Computed values

isolated h-BN monolayer, one impact of a neutral 35 eV Ar atom, incident along the normal, aimed at a point 0.1 Å from the middle of the widest gap between the top atoms, on a line that passes 1.35 Å from N at the top and 1.38 Å from B at the top, slab at 0 K
functional: r2SCAN molecular dynamics
remark: not checked against measurements; one trajectory, not a mean
final translational energy E_f of scattered Ar: 1.92 eV
retained energy fraction of reflected Ar: 5.5 %
polar exit angle θ_f of scattered Ar, measured from the normal: 4 deg
angle through which the reflected Ar projectile is deflected from its original direction: 176 deg

hydroxylated α-Al2O3(0001), with 15.3 bridging OH per nm², one impact of a neutral 25 eV Ar atom, incident along the normal, aimed at a point 0.1 Å from the highest Al atom, on a line that passes 1.63 Å from H 0.8 Å above the top and 1.67 Å from H 0.8 Å above the top, slab at 0 K
functional: r2SCAN molecular dynamics
remark: not checked against measurements; the total energy wasn't well conserved; one trajectory, not a mean
final translational energy E_f of scattered Ar: 5.27 eV
retained energy fraction of reflected Ar: 21.1 %

Br/Si(100)-(2×1) (two Br per dimer, one on each atom), one impact of a neutral 75 eV Ar atom, along the surface normal, aimed 0.1 Å off the outermost atom (Br), line of flight 0.10 Å from Br located 2.1 Å above the top and 0.70 Å from Si at the top, substrate at 0 K
functional: r2SCAN molecular dynamics
remark: not checked against measurements; the slab is thin for this impact; one trajectory, not a mean
final translational energy E_f of scattered Ar: 11.52 eV
retained energy fraction of reflected Ar: 15.4 %
polar exit angle θ_f of scattered Ar, measured from the normal: 19 deg
angle through which the reflected Ar projectile is deflected from its original direction: 161 deg

mixed NH2/NH3-terminated AlN(0001), 3:1 NH2:NH3 over the top Al atoms, one impact of a neutral 50 eV Ar atom, incident along the normal, on a line that passes 0.88 Å from H 0.5 Å above the top and 0.77 Å from H 0.3 Å above the top, slab at 0 K
functional: r2SCAN molecular dynamics
remark: not checked against measurements; one trajectory, not a mean
final translational energy E_f of scattered Ar: 4.00 eV
retained energy fraction of reflected Ar: 8.0 %
polar exit angle θ_f of scattered Ar, measured from the normal: 9 deg
angle through which the reflected Ar projectile is deflected from its original direction: 171 deg